ordered PbZr0.5Ti0.5O3 (space group I4mm) by HSE06 (remark: doubtful: it includes the strain energy of another functional's geometry) => ΔH_mix relative to PbTiO3 (P4mm) and PbZrO3 (P4mm) 11.43 meV atom⁻¹